glassy AsSe2S2
functional: r2SCAN with HSE06's shift
remark: a learned potential made the glass; this method failed a lab check: Tauc gap, between like materials
computed optical band gap E_g from the Tauc plot: 1.75 eV